Crystal & Symmetry & Method & Result \\
\hline
Co3 Mn5 & Cmmm & r²SCAN+rVV10 & ρ$_{calc}$ 7.76 g/cm3; E$_{hull}$ (compound itself excluded from the hull) 51 meV atom⁻¹; cohesive energy per atom 4.21 eV per atom; DOS at the Fermi level 0.25 per eV per atom \\
Co10 Ge3 O16 & R$\bar{3}$m & r²SCAN+U & ρ$_{calc}$ 5.94 g/cm3; E$_{hull}$ (compound itself excluded from the hull) -8 meV atom⁻¹ \\
Co4 Fe1 Ni7 & P$\bar{1}$ & r2SCAN & ρ$_{calc}$ 9.09 g/cm3; E$_{hull}$ (compound itself excluded from the hull) 31 meV atom⁻¹; cohesive energy per atom 4.71 eV per atom; DOS at the Fermi level 0.79 per eV per atom \\
rubidium stannate & Cmcm & r2SCAN & ρ$_{calc}$ 4.88 g/cm3; E$_{hull}$ (compound itself excluded from the hull) -43 meV atom⁻¹; cohesive energy per atom 3.97 eV per atom \\